DFT results

Within PBEsol+DMFT, tetragonal Ba1 Ge1 P1 Rh2 in I4mm is found to have a largest long-lived d-shell local moment in the paramagnetic state of 0.000 μB, a largest equal-time local magnetic moment of any d shell of 1.190 μB and a mass enhancement m*/m of 1.043.
Within PBEsol+DMFT, the (10-11) surface of CoNi in P-3m1 (4.1 Å film) is found to have a largest long-lived d-shell local moment in the paramagnetic state of 1.168 μB, a largest equal-time local magnetic moment of any d shell of 1.743 μB and a mass enhancement m*/m of 3.029.
Within PBEsol+DMFT, a selenium substitutional on oxygen (site 1 of 2) in rhombohedral Ca1 Ni4 O8 in R-3m (1 in 16) is found to have a largest long-lived d-shell local moment in the paramagnetic state of 1.797 μB and a largest equal-time local magnetic moment of any d shell of 1.855 μB.
Within PBEsol+DMFT, the (10-10) surface plane of trigonal Ge2 La1 Mg1 Pd2 in P-3m1 (15.0 Å film) is found to have a largest long-lived d-shell local moment in the paramagnetic state of 0.018 μB, a largest equal-time local magnetic moment of any d shell of 0.708 μB and a mass enhancement m*/m of 1.007.
A gallium substitutional on tin in monoclinic Cr1 Rb1 Se4 Sn1 in Pm (1 in 4) was studied in PBEsol+DMFT, where its largest long-lived d-shell local moment in the paramagnetic state equals 3.223 μB and its largest equal-time local magnetic moment of any d shell equals 3.438 μB.
The (001) surface plane of monoclinic Mn1 Pd6 V2 in C2/m (7.7 Å film) was studied in PBEsol+DMFT, where its largest long-lived d-shell local moment in the paramagnetic state equals 3.999 μB and its largest equal-time local magnetic moment of any d shell equals 4.082 μB.
Within PBEsol+DMFT, the (0001) surface plane of rhombohedral Fe4 Mn1 in R-3m (8.0 Å film) is found to have a largest long-lived d-shell local moment in the paramagnetic state of 2.481 μB and a largest equal-time local magnetic moment of any d shell of 2.930 μB.
Within PBEsol+DMFT, a gallium substitutional on gold (11-fold site) in trigonal Au2 Co1 In2 in P3m1 (1 in 12) is found to have a largest long-lived d-shell local moment in the paramagnetic state of 1.006 μB and a largest equal-time local magnetic moment of any d shell of 1.624 μB.
Within PBEsol+DMFT, orthorhombic O6 Sc2 Sr1 Ti1 in Pmn2₁ is found to have a largest long-lived d-shell local moment in the paramagnetic state of 0.000 μB and a largest equal-time local magnetic moment of any d shell of 1.164 μB.
Within PBEsol+DMFT, rhombohedral Hf3 N8 V1 Zr4 in R-3m is found to have a largest long-lived d-shell local moment in the paramagnetic state of 1.841 μB and a largest equal-time local magnetic moment of any d shell of 2.374 μB.
Within PBEsol+DMFT, a zirconium substitutional on strontium in tetragonal As2 Cr1 Cu1 Sr1 in I-4m2 (1 in 5) is found to have a largest long-lived d-shell local moment in the paramagnetic state of 3.889 μB and a largest equal-time local magnetic moment of any d shell of 4.051 μB.
tetragonal Mo6 Ni1 Pt1 in P4/mmm was studied in PBEsol+DMFT, where its largest long-lived d-shell local moment in the paramagnetic state equals 0.101 μB and its largest equal-time local magnetic moment of any d shell equals 1.767 μB.